Simulation summary

We ran DFT-r2SCAN on orthorhombic CrTaNbC₃ [Amm2] (without spin polarization) and found that its computed band gap is 0.0 eV. When hexagonal HfRu₃AlN₃ [P6̄m2] is calculated with DFT-PBEsol, the computed band gap is 0.0 eV. When orthorhombic Ge₃HfO₈ [Immm] (uniaxially strained by +0.75% along [010]) is calculated with LDA (VWN), the computed band gap is 1.5 eV. We ran mBJ on monoclinic In₂Ga₃AlN₆ [Pm] and found that its computed band gap is 1.5 eV. When SrSi2-type BaSi₂ is calculated with DFT-r2SCAN, the computed band gap is 0.2 eV. As measured, BaSi2 (Pnma) has a band gap of 1.3 eV. When hexagonal Cu₃V₂Sb₄ [P6₃/mmc] is calculated with DFT-PBE, the computed band gap is 0.0 eV. We ran r2SCAN+D4 on MgCd2ZnS4 [Pm] and found that its computed band gap is 2.3 eV. We ran GLLB-SC on Mg3PAs [Cmme] and found that its computed band gap is 1.6 eV.